Simulation summary

At the GGA-PBEsol level, Li₂TlAsO₄ [I4̄2m] shows a lowest zone-center optical phonon frequency (negative if imaginary) of 74.87 cm^-1, an orientationally averaged electronic relative permittivity εr,∞ of 4.152, a direction-averaged n(0) of 2.038 and a birefringence (ne − no) of -0.017. According to rVV10, SrAuZnGa₂ [I4̄m2] has a cell volume per atom of 22 Å³/atom. At the r²SCAN level, silicon(IV) selenide [P3₂21] shows a lowest zone-center optical phonon frequency (negative if imaginary) of 36.28 cm^-1, an orientationally averaged electronic relative permittivity εr,∞ of 6.698, a direction-averaged n(0) of 2.588 and a birefringence (ne − no) of 0.203. At the GGA-PBEsol level, Cs2RbBr3F6 [C2/m] shows a hole effective mass mh* harmonically averaged over directions of 3.161 mₑ, a maximum zone-centre phonon frequency ω_max of the modelled cell of 455.2 cm^-1 and a mixing energy relative to RbBrF₂ and CsBrF₂ in the R3̄m structure of 0.193 meV/atom. At the vdW-DF-cx level, SrGa3 [R-3m] shows a cell volume per atom of 24 Å³/atom. According to PET-OMAD-S (machine-learned potential), TiNbGe₄ [F222] has a B0 of 131 GPa. According to B1WC, MgCdZnO₃ [P3m1] ((0001) plane strained biaxially by -1%) has a theoretical E_gap of 1.8 eV. At the PET-OMat-S (machine-learned potential) level, BaPt₄In [F4̄3m] shows a lowest zone-center optical phonon frequency (negative if imaginary) of 56.79 cm^-1.